Simulation summary

Compound, Case, Method, Remark, Initial-state Zn 1s binding-energy shift (relative to its element's mean in the defect-free film) [eV], Initial-state Zn 1s binding-energy shift (relative to the same atom without the defect) [eV]
low-density amorphous structure of InGaZnO4 at 5.24 grams per cubic centimetre, "Zn atom (bonded to 4 O; 3.62 Å from the defect) at an O vacancy holding one H (charge -1; as H on metal; the missing O was bonded to 2 Ga and 1 Zn; nearest metals Ga at 1.8 Å, Zn at 2.0 Å, Ga at 2.8 Å, Zn at 3.1 Å and Zn at 3.6 Å)", r²SCAN, "not checked against measurements; a learned potential made the glass; it may ionize in a larger cell; metals trap two of the electrons, and in HSE06 such forms are almost never as stable as charge +1; without the cell's charged background, about 0.2 eV higher per unit of positive charge; with the core hole its sign may differ", -0.87, 0.00